Calculated properties

| Formula | Space group | Case | Theory | N K-edge position E_0 (first inflection, half core hole) [eV] | Photon energy of the first N 1s absorption maximum with half a core electron removed [eV] | Half-core-hole N K-edge XANES first-peak cross-section [Mb] | Energy of the strongest N K-edge peak with a half core hole [eV] |
|---|---|---|---|---|---|---|---|
| Al(NH3)Br3 | No. 160 | element: N, hole: half | r2SCAN, with half a hole | 404.3 | 404.9 | 3.730 | 404.9 |